{"formula": "decomposition of adsorbed RhCl(CO)₂ to adsorbed RhCl(CO) and adsorbed CO on Rh(111) with 6.0 preadsorbed H atoms per nm²", "case": "periodic surface cell of 1.01 square nanometres", "xc": "harmonic transition-state theory on RPBE//rev-vdW-DF2", "remark": "the saddle has no imaginary mode on a rigid slab; the saddle is mainly another motion than the bond's breaking; may be too fast, as any rise to the separated fragments isn't counted", "200 °C forward rate constant, log10(k/s⁻¹)": 10.6, "300 °C forward rate constant, log10(k/s⁻¹)": 11.0, "400 °C forward rate constant, log10(k/s⁻¹)": 11.2, "common logarithm of the reaction probability per surface collision from the gas phase at 300 °C, layer blocking not included": 0.0}
{"formula": "CH₃CH₂C(O)CHCHCHCH* → CH₃CH₂C(O)CCHCHCH* + H* on Co(0001)", "xc": "harmonic transition-state theory on optB88-vdW//rev-vdW-DF2", "remark": "the same calculation in rev-vdW-DF2 missed its lab check on barriers", "200 °C forward rate constant, log10(k/s⁻¹)": 7.0, "300 °C forward rate constant, log10(k/s⁻¹)": 8.1, "400 °C forward rate constant, log10(k/s⁻¹)": 8.8, "lg(k_rev/s⁻¹) at 300 °C, site-normalised, unit coverages": 6.5}
{"formula": "splitting of chemisorbed CHC into adsorbed C2 and a hydrogen adatom on Si-terminated WSi₂(112) with the tetragonal structure", "xc": "harmonic transition-state theory on RPBE//rev-vdW-DF2", "remark": "a much lower path may exist", "200 °C forward rate constant, log10(k/s⁻¹)": -4.8, "300 °C forward rate constant, log10(k/s⁻¹)": -1.5, "400 °C forward rate constant, log10(k/s⁻¹)": 0.7, "lg(k_rev/s⁻¹) at 300 °C, site-normalised, unit coverages": 6.0}
{"formula": "reaction Si₃H₈* + Cl* → SiH₃SiH₂SiH₂* + HCl* on Si-terminated NbSi₂(101̄2)", "xc": "harmonic transition-state theory on RPBE//rev-vdW-DF2", "remark": "a lower path, on which other bonds change too, may exist", "log10 of the forward rate constant in s⁻¹ at 200 °C, per site at unit coverages": -4.7, "log10 of the forward rate constant in s⁻¹ at 300 °C, per site at unit coverages": -1.3, "log10 of the forward rate constant in s⁻¹ at 400 °C, per site at unit coverages": 1.1, "lg(k_rev/s⁻¹) at 300 °C, site-normalised, unit coverages": 2.4}
{"formula": "the reaction Ru(Me-amd)* + O* → Ru* + CH3NC(CH3)(O)NCH3* on Ru(0001)", "case": "Me-amd: N,N'-dimethylacetamidinate", "xc": "harmonic transition-state theory on optB88-vdW//rev-vdW-DF2", "remark": "the same calculation in rev-vdW-DF2 missed its lab check on barriers; the saddle is only one stage's, and another may be higher; DFT didn't follow the whole path", "log10 of the forward rate constant in s⁻¹ at 200 °C, per site at unit coverages": -13.3, "log10 of the forward rate constant in s⁻¹ at 300 °C, per site at unit coverages": -8.9, "log10 of the forward rate constant in s⁻¹ at 400 °C, per site at unit coverages": -5.8, "lg(k_rev/s⁻¹) at 300 °C, site-normalised, unit coverages": 1.3}
{"formula": "reaction IrF₂* + H* → IrF* + HF* on the Al/Ir-terminated IrAl(110) surface", "xc": "harmonic transition-state theory on r²SCAN+rVV10//rev-vdW-DF2", "remark": "the same calculation in rev-vdW-DF2 missed its lab check on barriers; the surface itself rearranges; a lower path, on which other bonds change too, may exist; only an estimate, as no saddle converged; further bonds break past the saddle", "log10 of the forward rate constant in s⁻¹ at 200 °C, per site at unit coverages": -2.4, "log10 of the forward rate constant in s⁻¹ at 300 °C, per site at unit coverages": 0.3, "log10 of the forward rate constant in s⁻¹ at 400 °C, per site at unit coverages": 2.1, "lg(k_rev/s⁻¹) at 300 °C, site-normalised, unit coverages": 5.2}
{"formula": "reaction Mo(C6H6)* → Mo(cyclo[CCHCHCHCHCH])* + H* on Si-terminated tetragonal MoSi2(112) precovered with 9.7 Si per nm²", "case": "periodic surface cell of 1.24 square nanometres", "xc": "harmonic transition-state theory on optB88-vdW//rev-vdW-DF2", "remark": "the same calculation in rev-vdW-DF2 missed its lab check on clean surfaces' barriers; the surface itself rearranges; the layer rearranges into a lower form than its reference; the layer has a lower arrangement that the search missed; the barrier may be far too high, as the path may not begin at the reactant's lowest pose; counts from the reactant's rearranged layer; the top may be too high, as its layer is in a higher form than the reactant's; the barrier may be too low, as DFT didn't follow the whole path", "200 °C forward rate constant, log10(k/s⁻¹)": -11.5, "300 °C forward rate constant, log10(k/s⁻¹)": -7.0, "400 °C forward rate constant, log10(k/s⁻¹)": -3.8, "lg(k_rev/s⁻¹) at 300 °C, site-normalised, unit coverages": -5.0}
{"formula": "SiO(ads) → O(ads) + Si(ads) on NiSi(111) (Ni/Si termination)", "xc": "harmonic transition-state theory on optB88-vdW//rev-vdW-DF2", "remark": "the same calculation in rev-vdW-DF2 missed its lab check on barriers", "200 °C forward rate constant, log10(k/s⁻¹)": 3.3, "300 °C forward rate constant, log10(k/s⁻¹)": 5.1, "400 °C forward rate constant, log10(k/s⁻¹)": 6.3, "lg(k_rev/s⁻¹) at 300 °C, site-normalised, unit coverages": 2.9, "log10 of the reaction probability per incident gas molecule at 300 °C": 0.0}
{"formula": "the reaction CH3C(CH2)CH3* → CH3C(CH2)CH2* + H* on Al/Sc-terminated Al3Sc(111)", "xc": "harmonic transition-state theory on rev-vdW-DF2", "remark": "this method missed its lab check on barriers", "200 °C forward rate constant, log10(k/s⁻¹)": 7.9, "300 °C forward rate constant, log10(k/s⁻¹)": 8.6, "400 °C forward rate constant, log10(k/s⁻¹)": 9.0, "lg(k_rev/s⁻¹) at 300 °C, site-normalised, unit coverages": 6.9, "log10 of the reaction probability per incident gas molecule at 300 °C": -2.3}
{"formula": "reaction RhCp(CO)2* → Rh(CO)2* + (Cp)* on Si-terminated MnP-type RhSi(011) (axes b < a < c)", "xc": "harmonic transition-state theory on r²SCAN+rVV10//rev-vdW-DF2", "remark": "the same calculation in rev-vdW-DF2 missed its lab check on barriers; the saddle is mainly another motion than the bond's breaking", "200 °C forward rate constant, log10(k/s⁻¹)": 8.7, "300 °C forward rate constant, log10(k/s⁻¹)": 9.3, "400 °C forward rate constant, log10(k/s⁻¹)": 9.7, "lg(k_rev/s⁻¹) at 300 °C, site-normalised, unit coverages": -0.3, "log10 of the reaction probability per incident gas molecule at 300 °C": 0.0}
{"formula": "loss of the cyclo-CCHCHCHCH ligand from Mo(cyclo-CCHCHCHCH)(CO)₂(NO)* to the Mo(111) surface, leaving Mo(CO)₂(NO)*", "xc": "harmonic transition-state theory on optB88-vdW//rev-vdW-DF2", "remark": "the same calculation in rev-vdW-DF2 missed its lab check on barriers; the barrier may be far too high, as the path may not begin at the reactant's lowest pose; no saddle was found on the path", "200 °C forward rate constant, log10(k/s⁻¹)": 10.4, "300 °C forward rate constant, log10(k/s⁻¹)": 11.2, "400 °C forward rate constant, log10(k/s⁻¹)": 11.8, "lg(k_rev/s⁻¹) at 300 °C, site-normalised, unit coverages": 4.4}
{"formula": "reaction Si(CH3)(N(C(CH3)(NCH3))(CH3))* → Me-amd* + SiCH3* on Ir(111)", "case": "Me-amd: N,N'-dimethylacetamidinate", "xc": "harmonic transition-state theory on rev-vdW-DF2", "remark": "this method missed its lab check on barriers", "200 °C forward rate constant, log10(k/s⁻¹)": 10.9, "300 °C forward rate constant, log10(k/s⁻¹)": 11.3, "400 °C forward rate constant, log10(k/s⁻¹)": 11.5, "lg(k_rev/s⁻¹) at 300 °C, site-normalised, unit coverages": 6.8}
{"formula": "reaction WH2Cp2* + H* → WH2(Cp)* + CpH* on W(110)", "xc": "harmonic transition-state theory on rev-vdW-DF2", "remark": "this method missed its lab check on barriers; the barrier may be far too high, as the path may not begin at the reactant's lowest pose; only an estimate, as no saddle converged", "log10 of the forward rate constant in s⁻¹ at 200 °C, per site at unit coverages": -4.5, "log10 of the forward rate constant in s⁻¹ at 300 °C, per site at unit coverages": -1.5, "log10 of the forward rate constant in s⁻¹ at 400 °C, per site at unit coverages": 0.7, "lg(k_rev/s⁻¹) at 300 °C, site-normalised, unit coverages": 1.8}
{"formula": "the reaction NH2N* → NHN* + H* on Cu(111)", "xc": "harmonic transition-state theory on RPBE//rev-vdW-DF2", "200 °C forward rate constant, log10(k/s⁻¹)": -0.2, "300 °C forward rate constant, log10(k/s⁻¹)": 2.0, "400 °C forward rate constant, log10(k/s⁻¹)": 3.6, "lg(k_rev/s⁻¹) at 300 °C, site-normalised, unit coverages": 4.4}
{"formula": "bond scission in SiHI* yielding SiI* + H* on Si-terminated TiSi(210) (axes chosen so that b < c < a)", "xc": "harmonic transition-state theory on optB88-vdW//rev-vdW-DF2", "remark": "the same calculation in rev-vdW-DF2 missed its lab check on barriers", "200 °C forward rate constant, log10(k/s⁻¹)": 9.1, "300 °C forward rate constant, log10(k/s⁻¹)": 9.9, "400 °C forward rate constant, log10(k/s⁻¹)": 10.4, "lg(k_rev/s⁻¹) at 300 °C, site-normalised, unit coverages": 11.9}
{"formula": "reaction chain-C6* → 2 CCC* on Al/Ni-terminated NiAl(110)", "case": "chain-C6: a chain of bare carbon atoms", "xc": "harmonic transition-state theory on RPBE//rev-vdW-DF2", "200 °C forward rate constant, log10(k/s⁻¹)": -6.0, "300 °C forward rate constant, log10(k/s⁻¹)": -2.9, "400 °C forward rate constant, log10(k/s⁻¹)": -0.7, "lg(k_rev/s⁻¹) at 300 °C, site-normalised, unit coverages": 6.8}
{"formula": "elementary step SiH₂CH₃* → CH₃* + SiH₂* on Si-terminated IrSi(011) (b < a < c setting)", "xc": "harmonic transition-state theory on rev-vdW-DF2", "remark": "this method missed its lab check on barriers", "200 °C forward rate constant, log10(k/s⁻¹)": 3.9, "300 °C forward rate constant, log10(k/s⁻¹)": 5.4, "400 °C forward rate constant, log10(k/s⁻¹)": 6.5, "lg(k_rev/s⁻¹) at 300 °C, site-normalised, unit coverages": 2.9}
{"formula": "reaction Ni(iPr-dad)2* → Ni(iPr-dad)* + iPr-dad* on Si-terminated NiSi2(111)", "case": "iPr-dad: 1,4-diisopropyl-1,4-diazabutadiene", "xc": "harmonic transition-state theory on RPBE//rev-vdW-DF2", "remark": "the path may rise further; only an estimate, as no saddle converged; the reactant is unbound in this method, so this means little", "200 °C forward rate constant, log10(k/s⁻¹)": 2.4, "300 °C forward rate constant, log10(k/s⁻¹)": 4.2, "400 °C forward rate constant, log10(k/s⁻¹)": 5.4}
{"formula": "dissociation of adsorbed Ti(NH₃)F₄ into adsorbed Ti(NH₂)F₄ and H on the N/Ti-terminated TiN(100) surface", "xc": "harmonic transition-state theory on optB88-vdW//rev-vdW-DF2", "remark": "the same calculation in rev-vdW-DF2 missed its lab check on barriers", "200 °C forward rate constant, log10(k/s⁻¹)": -2.8, "300 °C forward rate constant, log10(k/s⁻¹)": -0.3, "400 °C forward rate constant, log10(k/s⁻¹)": 1.5, "lg(k_rev/s⁻¹) at 300 °C, site-normalised, unit coverages": 2.9}
{"formula": "HCO* → CH* + O* on Pt(111)", "xc": "harmonic transition-state theory on optB88-vdW//rev-vdW-DF2", "remark": "the same calculation in rev-vdW-DF2 missed its lab check on barriers", "200 °C forward rate constant, log10(k/s⁻¹)": -10.3, "300 °C forward rate constant, log10(k/s⁻¹)": -6.6, "400 °C forward rate constant, log10(k/s⁻¹)": -3.9, "lg(k_rev/s⁻¹) at 300 °C, site-normalised, unit coverages": -1.5}
{"formula": "decomposition of adsorbed CO₂ to adsorbed CO and adsorbed O on the nitrogen-terminated (101̄1) face of ε-TaN", "xc": "harmonic transition-state theory on rev-vdW-DF2", "remark": "this method missed its lab check on barriers", "200 °C forward rate constant, log10(k/s⁻¹)": 12.0, "300 °C forward rate constant, log10(k/s⁻¹)": 12.2, "400 °C forward rate constant, log10(k/s⁻¹)": 12.4, "lg(k_rev/s⁻¹) at 300 °C, site-normalised, unit coverages": 4.0, "log10 of the reaction probability per incident gas molecule at 300 °C": 0.0}
{"formula": "dissociation of adsorbed NH₂ into adsorbed NH and H on the Hf/N-terminated HfN(100) surface", "xc": "harmonic transition-state theory on r²SCAN+rVV10//rev-vdW-DF2", "remark": "the same calculation in rev-vdW-DF2 missed its lab check on barriers; the program warned about an electronic state", "200 °C forward rate constant, log10(k/s⁻¹)": -4.7, "300 °C forward rate constant, log10(k/s⁻¹)": -1.5, "400 °C forward rate constant, log10(k/s⁻¹)": 0.8, "lg(k_rev/s⁻¹) at 300 °C, site-normalised, unit coverages": 0.0}
{"formula": "the reaction SiBr2CH3* → SiBrCH3* + Br* on Si-terminated Mo3Si(110)", "xc": "harmonic transition-state theory on optB88-vdW//rev-vdW-DF2", "remark": "the same calculation in rev-vdW-DF2 missed its lab check on barriers", "200 °C forward rate constant, log10(k/s⁻¹)": 10.7, "300 °C forward rate constant, log10(k/s⁻¹)": 11.1, "400 °C forward rate constant, log10(k/s⁻¹)": 11.4, "lg(k_rev/s⁻¹) at 300 °C, site-normalised, unit coverages": 11.2}
{"formula": "SiH₂CH₃* dissociation to CH₃* + SiH₂* over the Ru/Si-terminated CsCl-type RuSi(110) slab", "xc": "harmonic transition-state theory on optB88-vdW//rev-vdW-DF2", "remark": "the same calculation in rev-vdW-DF2 missed its lab check on barriers", "200 °C forward rate constant, log10(k/s⁻¹)": -0.5, "300 °C forward rate constant, log10(k/s⁻¹)": 1.8, "400 °C forward rate constant, log10(k/s⁻¹)": 3.4, "lg(k_rev/s⁻¹) at 300 °C, site-normalised, unit coverages": 9.2}